DFT results

Mg2Pt4In3 [Cmce]
functional: r²SCAN
⟨V_Bader⟩(Mg): 7.0 Å3
⟨V_Bader⟩(Pt): 26.2 Å3
⟨V_Bader⟩(In): 18.0 Å3

KLiY₂Cl₈ [P2/m]
functional: r2SCAN+rVV10
electron effective mass along b: 0.71 m_e
electron effective mass at 8° from the a axis: 11 m_e
electron effective mass at 8° from the normal to the ab plane: 48 m_e

Sc₂HfRh₃ [Cmmm]
functional: r²SCAN
interband imaginary permittivity ε″ at 3 eV: 7.1
interband imaginary permittivity ε″ at 5 eV: 14

PdPtS₄ [C2/m]
functional: r2SCAN+rVV10
modulus of elasticity in shear: 23.3 GPa
Young's modulus: 59.6 GPa
lateral contraction ratio ν: 0.28
theoretical density: 6.04 g/cm³
modulus of hydrostatic compression: 32.5 GPa
elastic anisotropy (universal index): 6.5

ordered W₀.₅Mo₀.₅ [Cm]
functional: r²SCAN
plasma energy ħω_p: 7.45 eV
vF,rms: 8.52 ×10⁵ m/s
product of resistivity and mean free path: 8.00 ×10⁻¹⁶ Ω m²
lowest free-carrier plasma energy: 7.32 eV
ωp,max: 7.58 eV
best-axis ρλ: 7.54 ×10⁻¹⁶ Ω m²

Ra2H2Te [I4/mmm]
functional: r2SCAN+rVV10
nearest-neighbour Ra–H distance: 2.74 angstrom
nearest-neighbour Ra–Te distance: 3.76 angstrom

Ti₄Mo₂C₃Sb₃ [C2/c], 121Sb Mössbauer effect
functional: r²SCAN
mean isomer shift δ with respect to InSb: 0.29 mm/s

KTl2NbO4 [Pmn21]
functional: r2SCAN+rVV10
number of electrons in occupied 3p states per K atom: 5.9
VBM-referenced center of mass of the occupied K 3p partial DOS: -12.38 eV
number of electrons in occupied 6s states per Tl atom: 1.7
VBM-referenced center of mass of the occupied Tl 6s partial DOS: -3.60 eV
number of electrons in occupied 6p states per Tl atom: 0.7
VBM-referenced center of mass of the occupied Tl 6p partial DOS: -2.63 eV

Tl2ZrCl5F [I4mm]
functional: r2SCAN+rVV10
volume: 26.1 Å³/atom

K₃B₃O₄(OH)₄·2H₂O [Cmc2₁]
functional: r²SCAN
calculated Eg^dir: 5.34 eV

La3Y2Au3 [Immm]
functional: r²SCAN
density of states at the Fermi level: 0.85 per eV per atom

C₁₄H₁₆N₂S₄ [C2/c]
functional: r2SCAN+rVV10
elastic modulus c44: 9.2 GPa
elastic modulus c55: 7.8 GPa
elastic modulus c66: 4.5 GPa
elastic modulus c15: -6.2 GPa
elastic modulus c25: 2.8 GPa
elastic modulus c35: -1.2 GPa

Mg₂Ag₃Ga [P2/m]
functional: r²SCAN
small-sphere absorption in water over the 400–700 nm range: 12 μm²/μm³
small-sphere absorption in water over the 700–1350 nm range: 3.7 μm²/μm³

Sc₆FeRu₅ [Immm]
functional: r²SCAN
average partial charge on scandium by Bader partitioning: 1.47 e
average partial charge on iron by Bader partitioning: -0.75 e
average partial charge on ruthenium by Bader partitioning: -1.61 e

C₁₀H₁₂FNO₃ [P2₁]
functional: r2SCAN+rVV10
electron effective mass: 2.30 m_e

RbCe2(PO4)3 [R-3c]
functional: r²SCAN
electric field gradient (EFG) Vzz at phosphorus nuclei: -0.177 ×10²¹ V/m²
P quadrupolar asymmetry parameter ηQ: 0.02

NaBS2 [R-3c]
functional: r²SCAN
elastic modulus c11: 35.8 GPa
elastic modulus c12: 23.6 GPa
elastic modulus c13: 13.9 GPa
elastic modulus c33: 27.7 GPa
elastic modulus c44: 6.5 GPa
elastic modulus c14: 1.1 GPa

Tl₃MnBr₆ [P1̄]
functional: r2SCAN+U+rVV10
volume: 31.4 Å³/atom

Sr2PdGe3 [Fmmm]
functional: r²SCAN
average partial charge on strontium by Bader partitioning: 1.41 e
average partial charge on palladium by Bader partitioning: -0.89 e
average partial charge on germanium by Bader partitioning: -0.64 e

YRh₆Ge₄ [P6̄m2]
functional: r²SCAN
number of electrons in occupied 4p states per Ge atom: 2.7
occupied Ge 4p band center relative to the Fermi level: -4.12 eV

Sc4MgC2Te [P-6m2]
functional: r²SCAN
nearest-neighbour Sc–C distance: 2.31 angstrom
nearest-neighbour Sc–Te distance: 2.96 angstrom
nearest-neighbour Sc–Mg distance: 3.44 angstrom

Sc₂WFe₅B₂ [P4/mbm]
functional: r²SCAN
logarithmic derivative of the magnetic moment with respect to volume: 2.06
modulus of hydrostatic compression: 140 GPa

C₅H₇N₃O₃ [P2₁/c]
functional: r2SCAN+rVV10
n-type DOS effective mass: 11 m_e
effective density of states in the conduction band at 300 K: 8.9e+20 per cm³
spacing of the two lowest CBs: 0.00 eV
mh*: 7.7 m_e
valence-band density-of-states effective mass: 6.8 m_e
Nv at 300 K: 4.4e+20 per cm³

BaPdZnGe₂ [I4̄m2]
functional: r²SCAN
heat of formation: -0.56 eV per atom